r2SCAN meta-GGA run on amorphous In-Ga-Zn oxide (In:Ga:Zn = 5:1:6), O atom (bonded to 3 In and 1 Zn at 2.19 to 2.27 Å), defect-free, quenched sample 7 (remark: such values missed their lab check; a learned potential made the glass) finished: ¹⁷O quadrupolar coupling constant C_Q = 2.96 MHz, quadrupole asymmetry parameter η = 0.33